Calculated properties

We ran DFT-HSE06 on a substitutional nickel atom (Ni_Si) in elemental silicon-I (charge -1, spin 1/2, about Cs symmetry, nucleus: Si with 1 Ni at 2.23 Å and 3 Si at 2.31 to 2.40 Å, 2.23 Å from the atom with the most spin) (remark: not the lowest state that a search found; the ground state is unsure; the isotropic part lacks core polarization) and found that its isotropic hyperfine constant a(²⁹Si) is 31.9 MHz and its anisotropic HF interaction constant b for ²⁹Si (defined by A∥ = a + 2b) is 3.59 MHz. We ran r2SCAN on HSE06 geometries on P on Si's site next to a vacancy of N in beta-Si3N4 (space group P63/m) (charge +1, spin 1/2, on the N site with 3 Si at a mean 1.74 Å, about C1 symmetry, nucleus: Si with 4 N at 1.72 to 1.75 Å, 2.91 Å from the atom with the most spin) (remark: this charge is never the stable one; the isotropic part lacks core polarization) and found that its isotropic hyperfine constant a(²⁹Si) is -24.0 MHz and its anisotropic HF interaction constant b for ²⁹Si (defined by A∥ = a + 2b) is -2.03 MHz. We ran DD-PBE0 on HSE06 geometries on Ge on Si's site next to P on Si's site in α-quartz SiO2 (space group P3221) (charge 0, spin 1/2, about C1 symmetry, nucleus: Si with 4 O at 1.60 to 1.62 Å, 3.19 Å from the atom with the most spin) (remark: this charge is never the stable one; the isotropic part lacks core polarization) and found that its isotropic hyperfine constant a(²⁹Si) is -28.6 MHz and its anisotropic HF interaction constant b for ²⁹Si (defined by A∥ = a + 2b) is -1.71 MHz. We ran PBEsol on HSE06 geometries on a defect pair of an oxygen interstitial and substitutional chlorine on the carbon site (O_i–Cl_C) in 4H-carborundum (4H polytype, charge 0, spin 1/2, on the quasi-cubic site of C, about Cs symmetry, nucleus: Si with 3 C at 1.85 Å, 1 Cl at 2.21 Å and 2 Si at 2.59 Å, with the most spin) (remark: the isotropic part lacks core polarization) and found that its isotropic hyperfine constant a(²⁹Si) is -147 MHz and its anisotropic HF interaction constant b for ²⁹Si (defined by A∥ = a + 2b) is -38.3 MHz.